First-principles data

When the isolated neutral Ti–Ir diatomic system (b = 0 trajectory on the lowest electronic state found, as a function of relative translational energy) is calculated with scalar-relativistic PBE0 (remark: not checked against measurements), the internuclear separation at closest approach for E = 300 eV is 0.846 Å, the internuclear separation at closest approach for E = 1000 eV is 0.632 Å and the internuclear separation at closest approach for E = 3000 eV is 0.4519 Å.
We ran scalar-relativistic r2SCAN on a system of two uncharged Ta atoms in free space (b = 0 trajectory on the lowest electronic state found, as a function of relative translational energy) (remark: not checked against measurements) and found that its internuclear separation at closest approach for E = 300 eV is 0.969 Å, its internuclear separation at closest approach for E = 1000 eV is 0.750 Å and its internuclear separation at closest approach for E = 3000 eV is 0.573 Å.
We ran scalar-relativistic CCSD(T) on the isolated neutral Cr–Sr diatomic system (b = 0 trajectory on the lowest electronic state found, as a function of relative translational energy) (remark: not checked against measurements; less sure, as one determinant describes the pair poorly) and found that its internuclear separation at closest approach for E = 10 eV is 1.604 Å.
When an isolated pair of neutral N and Ag atoms (lowest electronic state found, head-on collision, by centre-of-mass energy) is calculated with scalar-relativistic CCSD(T) (remark: not checked against measurements), the internuclear separation at closest approach for E = 1 eV is 1.606 Å, the internuclear separation at closest approach for E = 3 eV is 1.488 Å, the internuclear separation at closest approach for E = 10 eV is 1.293 Å, the internuclear separation at closest approach for E = 30 eV is 1.080 Å, the internuclear separation at closest approach for E = 100 eV is 0.836 Å and the internuclear separation at closest approach for E = 300 eV is 0.637 Å.
We ran scalar-relativistic Hartree-Fock on the isolated neutral V–Hf diatomic system (b = 0 trajectory on the lowest electronic state found, as a function of relative translational energy) (remark: not checked against measurements) and found that its internuclear separation at closest approach for E = 300 eV is 0.838 Å, its internuclear separation at closest approach for E = 1000 eV is 0.620 Å and its internuclear separation at closest approach for E = 3000 eV is 0.4452 Å.
When an isolated pair of neutral Rb and Y atoms (lowest electronic state found, head-on collision, by centre-of-mass energy) is calculated with scalar-relativistic MP2 (remark: not checked against measurements), the internuclear separation at closest approach for E = 1000 eV is 0.636 Å.
When the isolated neutral Se–Xe diatomic system (b = 0 trajectory on the lowest electronic state found, as a function of relative translational energy) is calculated with scalar-relativistic MP2 (remark: not checked against measurements), the internuclear separation at closest approach for E = 1 eV is 2.367 Å, the internuclear separation at closest approach for E = 3 eV is 2.067 Å, the internuclear separation at closest approach for E = 10 eV is 1.790 Å, the internuclear separation at closest approach for E = 30 eV is 1.522 Å, the internuclear separation at closest approach for E = 100 eV is 1.209 Å and the internuclear separation at closest approach for E = 300 eV is 0.933 Å.
We ran scalar-relativistic PBE0 on the isolated neutral Fe–Au diatomic system (b = 0 trajectory on the lowest electronic state found, as a function of relative translational energy) (remark: not checked against measurements) and found that its internuclear separation at closest approach for E = 1000 eV is 0.651 Å and its internuclear separation at closest approach for E = 3000 eV is 0.4739 Å.
When the isolated neutral Br–Os diatomic system (b = 0 trajectory on the lowest electronic state found, as a function of relative translational energy) is calculated with scalar-relativistic ωB97M-V (remark: not checked against measurements; lacks spin-orbit coupling, which matters here), the internuclear separation at closest approach for E = 1 eV is 1.839 Å, the internuclear separation at closest approach for E = 3 eV is 1.767 Å, the internuclear separation at closest approach for E = 10 eV is 1.619 Å, the internuclear separation at closest approach for E = 30 eV is 1.418 Å and the internuclear separation at closest approach for E = 100 eV is 1.164 Å.
We ran scalar-relativistic Hartree-Fock on the isolated neutral Cu–Ag diatomic system (b = 0 trajectory on the lowest electronic state found, as a function of relative translational energy) (remark: not checked against measurements) and found that its internuclear separation at closest approach for E = 1 eV is 2.031 Å, its internuclear separation at closest approach for E = 3 eV is 1.854 Å, its internuclear separation at closest approach for E = 10 eV is 1.609 Å, its internuclear separation at closest approach for E = 30 eV is 1.365 Å, its internuclear separation at closest approach for E = 100 eV is 1.088 Å and its internuclear separation at closest approach for E = 300 eV is 0.843 Å.
We ran scalar-relativistic Hartree-Fock on the isolated neutral Ca–Zr diatomic system (b = 0 trajectory on the lowest electronic state found, as a function of relative translational energy) (remark: not checked against measurements) and found that its internuclear separation at closest approach for E = 1 eV is 2.487 Å, its internuclear separation at closest approach for E = 3 eV is 2.140 Å, its internuclear separation at closest approach for E = 10 eV is 1.735 Å, its internuclear separation at closest approach for E = 30 eV is 1.409 Å, its internuclear separation at closest approach for E = 100 eV is 1.081 Å and its internuclear separation at closest approach for E = 300 eV is 0.820 Å.
We ran scalar-relativistic PBE0 on the isolated neutral Ar–Sc diatomic system (b = 0 trajectory on the lowest electronic state found, as a function of relative translational energy) (remark: not checked against measurements) and found that its internuclear separation at closest approach for E = 1 eV is 2.263 Å, its internuclear separation at closest approach for E = 3 eV is 1.937 Å, its internuclear separation at closest approach for E = 10 eV is 1.611 Å, its internuclear separation at closest approach for E = 30 eV is 1.303 Å, its internuclear separation at closest approach for E = 100 eV is 0.964 Å and its internuclear separation at closest approach for E = 300 eV is 0.720 Å.
We ran scalar-relativistic MP2 on the isolated neutral Ni–Re diatomic system (b = 0 trajectory on the lowest electronic state found, as a function of relative translational energy) (remark: not checked against measurements; lacks spin-orbit coupling, which matters here; less sure, as one determinant describes the pair poorly) and found that its internuclear separation at closest approach for E = 100 eV is 1.065 Å.
We ran scalar-relativistic Hartree-Fock on the isolated neutral Nb–W diatomic system (b = 0 trajectory on the lowest electronic state found, as a function of relative translational energy) (remark: not checked against measurements; lacks spin-orbit coupling, which matters here) and found that its internuclear separation at closest approach for E = 3 eV is 1.917 Å, its internuclear separation at closest approach for E = 10 eV is 1.632 Å, its internuclear separation at closest approach for E = 30 eV is 1.403 Å and its internuclear separation at closest approach for E = 100 eV is 1.160 Å.
We ran scalar-relativistic CCSD(T) on the isolated neutral Na–Br diatomic system (b = 0 trajectory on the lowest electronic state found, as a function of relative translational energy) (remark: not checked against measurements) and found that its internuclear separation at closest approach for E = 1 eV is 1.754 Å, its internuclear separation at closest approach for E = 3 eV is 1.668 Å, its internuclear separation at closest approach for E = 10 eV is 1.476 Å, its internuclear separation at closest approach for E = 30 eV is 1.201 Å, its internuclear separation at closest approach for E = 100 eV is 0.902 Å and its internuclear separation at closest approach for E = 300 eV is 0.682 Å.
When an isolated pair of neutral Mg and Ta atoms (lowest electronic state found, head-on collision, by centre-of-mass energy) is calculated with scalar-relativistic CCSD(T) (remark: not checked against measurements; lacks spin-orbit coupling, which matters here; less sure, as one determinant describes the pair poorly), the internuclear separation at closest approach for E = 1 eV is 2.260 Å.
When an isolated pair of neutral Mn and Sb atoms (lowest electronic state found, head-on collision, by centre-of-mass energy) is calculated with scalar-relativistic LDA (remark: not checked against measurements), the internuclear separation at closest approach for E = 1 eV is 1.855 Å, the internuclear separation at closest approach for E = 3 eV is 1.766 Å, the internuclear separation at closest approach for E = 10 eV is 1.598 Å, the internuclear separation at closest approach for E = 30 eV is 1.379 Å, the internuclear separation at closest approach for E = 100 eV is 1.107 Å and the internuclear separation at closest approach for E = 300 eV is 0.854 Å.
When the isolated neutral Se–Au diatomic system (b = 0 trajectory on the lowest electronic state found, as a function of relative translational energy) is calculated with scalar-relativistic PBE0 (remark: not checked against measurements), the internuclear separation at closest approach for E = 1000 eV is 0.691 Å and the internuclear separation at closest approach for E = 3000 eV is 0.509 Å.
We ran scalar-relativistic LDA on an isolated pair of neutral Li and Ga atoms (lowest electronic state found, head-on collision, by centre-of-mass energy) (remark: not checked against measurements) and found that its internuclear separation at closest approach for E = 1000 eV is 0.2686 Å and its internuclear separation at closest approach for E = 3000 eV is 0.1596 Å.
We ran scalar-relativistic r2SCAN on the isolated neutral Ni–Lu diatomic system (b = 0 trajectory on the lowest electronic state found, as a function of relative translational energy) (remark: not checked against measurements) and found that its internuclear separation at closest approach for E = 1000 eV is 0.638 Å and its internuclear separation at closest approach for E = 3000 eV is 0.4649 Å.
When the isolated neutral C–Kr diatomic system (b = 0 trajectory on the lowest electronic state found, as a function of relative translational energy) is calculated with scalar-relativistic MP2 (remark: not checked against measurements), the internuclear separation at closest approach for E = 1000 eV is 0.3862 Å and the internuclear separation at closest approach for E = 3000 eV is 0.2378 Å.
We ran scalar-relativistic r2SCAN on an isolated pair of neutral S and Ta atoms (lowest electronic state found, head-on collision, by centre-of-mass energy) (remark: not checked against measurements; lacks spin-orbit coupling, which matters here) and found that its internuclear separation at closest approach for E = 1 eV is 1.637 Å, its internuclear separation at closest approach for E = 3 eV is 1.592 Å, its internuclear separation at closest approach for E = 10 eV is 1.480 Å, its internuclear separation at closest approach for E = 30 eV is 1.304 Å, its internuclear separation at closest approach for E = 100 eV is 1.046 Å and its internuclear separation at closest approach for E = 300 eV is 0.812 Å.
When the isolated neutral Be–I diatomic system (b = 0 trajectory on the lowest electronic state found, as a function of relative translational energy) is calculated with scalar-relativistic LDA (remark: not checked against measurements), the internuclear separation at closest approach for E = 1 eV is 1.597 Å, the internuclear separation at closest approach for E = 3 eV is 1.521 Å, the internuclear separation at closest approach for E = 10 eV is 1.356 Å, the internuclear separation at closest approach for E = 30 eV is 1.124 Å, the internuclear separation at closest approach for E = 100 eV is 0.825 Å and the internuclear separation at closest approach for E = 300 eV is 0.593 Å.
We ran scalar-relativistic MP2 on the isolated neutral O–In diatomic system (b = 0 trajectory on the lowest electronic state found, as a function of relative translational energy) (remark: not checked against measurements) and found that its internuclear separation at closest approach for E = 1 eV is 1.469 Å, its internuclear separation at closest approach for E = 3 eV is 1.417 Å, its internuclear separation at closest approach for E = 10 eV is 1.300 Å, its internuclear separation at closest approach for E = 30 eV is 1.131 Å, its internuclear separation at closest approach for E = 100 eV is 0.892 Å and its internuclear separation at closest approach for E = 300 eV is 0.671 Å.
When the isolated neutral Be–Se diatomic system (b = 0 trajectory on the lowest electronic state found, as a function of relative translational energy) is calculated with scalar-relativistic LDA (remark: not checked against measurements), the internuclear separation at closest approach for E = 1 eV is 1.388 Å, the internuclear separation at closest approach for E = 3 eV is 1.329 Å, the internuclear separation at closest approach for E = 10 eV is 1.191 Å, the internuclear separation at closest approach for E = 30 eV is 0.982 Å, the internuclear separation at closest approach for E = 100 eV is 0.711 Å and the internuclear separation at closest approach for E = 300 eV is 0.509 Å.
We ran scalar-relativistic PBE0 on the isolated neutral Ar–Ni diatomic system (b = 0 trajectory on the lowest electronic state found, as a function of relative translational energy) (remark: not checked against measurements) and found that its internuclear separation at closest approach for E = 1000 eV is 0.4943 Å and its internuclear separation at closest approach for E = 3000 eV is 0.3298 Å.
We ran scalar-relativistic r2SCAN on the isolated neutral O–Cl diatomic system (b = 0 trajectory on the lowest electronic state found, as a function of relative translational energy) (remark: not checked against measurements) and found that its internuclear separation at closest approach for E = 1000 eV is 0.3364 Å and its internuclear separation at closest approach for E = 3000 eV is 0.2048 Å.
We ran scalar-relativistic Hartree-Fock on an isolated pair of neutral Mg and Sb atoms (lowest electronic state found, head-on collision, by centre-of-mass energy) (remark: not checked against measurements; the basis may hold a barely bound electron too tightly) and found that its internuclear separation at closest approach for E = 3000 eV is 0.3553 Å.
We ran scalar-relativistic r2SCAN on an isolated pair of neutral Cl and Co atoms (lowest electronic state found, head-on collision, by centre-of-mass energy) (remark: not checked against measurements; r2SCAN's free Co atom has a configuration that isn't the lowest in CCSD(T)) and found that its internuclear separation at closest approach for E = 1 eV is 1.538 Å, its internuclear separation at closest approach for E = 3 eV is 1.476 Å, its internuclear separation at closest approach for E = 10 eV is 1.333 Å, its internuclear separation at closest approach for E = 30 eV is 1.134 Å and its internuclear separation at closest approach for E = 100 eV is 0.884 Å.
We ran scalar-relativistic MP2 on the isolated neutral Ge–Cd diatomic system (b = 0 trajectory on the lowest electronic state found, as a function of relative translational energy) (remark: not checked against measurements) and found that its internuclear separation at closest approach for E = 1 eV is 2.026 Å, its internuclear separation at closest approach for E = 3 eV is 1.866 Å, its internuclear separation at closest approach for E = 10 eV is 1.629 Å, its internuclear separation at closest approach for E = 30 eV is 1.382 Å, its internuclear separation at closest approach for E = 100 eV is 1.117 Å and its internuclear separation at closest approach for E = 300 eV is 0.885 Å.
We ran scalar-relativistic MP2 on the isolated neutral Mg–Sn diatomic system (b = 0 trajectory on the lowest electronic state found, as a function of relative translational energy) (remark: not checked against measurements; less sure, as one determinant describes the pair poorly) and found that its internuclear separation at closest approach for E = 300 eV is 0.771 Å.
When the isolated neutral Al–Tc diatomic system (b = 0 trajectory on the lowest electronic state found, as a function of relative translational energy) is calculated with scalar-relativistic PBE0 (remark: not checked against measurements), the internuclear separation at closest approach for E = 1000 eV is 0.512 Å and the internuclear separation at closest approach for E = 3000 eV is 0.3419 Å.